DFT results

Within PBEsol+D3(BJ), rhombohedral Sr2AuO2I in No. 166 is found to have a conduction-band effective mass of 0.61 m_0.
Within rSCAN, hexagonal NaCdSb in No. 194 is found to have a conduction-band effective mass of 0.06 m_0.